When a •N≡Ga3 dangling bond with an added F, near the interface of Al₂SiO₅ on GaN(0001) (1.2 Å into the GaN from interface 2, the N face, (000-1), of GaN against Al2SiO5) is calculated with r²SCAN (remark: one site in one model; the site was built around H, so may be tight; a lower structure may be missing; the passivant doesn't stay bonded at the defect; the defect moves or rebonds away from this site; its depth differs with its charge; not checked against measurements), the energy gained by moving F from an interstitial site 5.1 Å into GaN to the bound site, EF at the gap centre of GaN is 2.87 eV and the binding energy of F (positive for bound) referenced to the F interstitial 5.1 Å deep in GaN, EF at the conduction-band minimum of GaN is 2.40 eV.